DFT results

Compound; System; Method; Remark; Result
Cr(CO)6 adsorbed on bare CoSi2(111), ending in a Si-Co-Si trilayer; coverage 0.91 per nm², intact; rev-vdW-DF2; not checked against measurements; adsorption energy (negative if bound) -0.33 eV
gaseous Si(iPr)F3; name: trifluoro(isopropyl)silane; PBE0-D3(BJ)//ωB97X-D3(BJ); "this method's mean absolute error is over its lab check's limit; the ion is at best metastable; a dipole-bound anion wouldn't show in this basis"; adiabatic electron affinity -0.77 eV